First-principles data

| formula | space group | theory | remark | mixing enthalpy with respect to P3m1 AlBN2 and P3m1 ScBN2 [meV/atom] |
|---|---|---|---|---|
| Sc2AlB3N6 | #157 | PBEsol | doubtful: the cell and its end members may not have kept one structure | 15.83 |